Calculated properties

1. CdGaPS [R3m, #160]: HSE06+D3 net magnetic moment μ 0.0 μB/atom
2. Na2NiS2 [Cmc21]: HSE06+D3 net magnetic moment μ 0.0 μB/atom
3. MgAl2O4 spinel [Fd-3m]: r²SCAN+U net magnetic moment μ 0.0 μB/atom
4. hexagonal ZnTe [P6₃mc, #186]: DFT-r2SCAN net magnetic moment μ 0.0 μB/atom